Simulation summary

Si (silicon) (Fd-3m, #227), ordered alloy with Se substituting for 1 of 16 Si atoms, electrically neutral R3m cell of Si15Se, shear loading along [11-2] on (111), fully relaxed apart from the imposed shear / r2SCAN (remark: the cell distorts with no load, and only one orientation of that was followed; a metastable form, as the cell has a lower one with no load) / Si-Se bond length (most elongated bond of this type) under a shear strain of 0%: 2.474 angstrom / Si-Se bond length (most elongated bond of this type) under a shear strain of 1.4%: 2.447 angstrom / Si-Se bond length (most elongated bond of this type) under a shear strain of 3.5%: 2.431 angstrom / Si-Se bond length (most elongated bond of this type) under a shear strain of 7%: 2.416 angstrom / Si-Se bond length (most elongated bond of this type) under a shear strain of 8.8%: 2.413 angstrom / Si-Se bond length (most elongated bond of this type) under a shear strain of 10.5%: 2.411 angstrom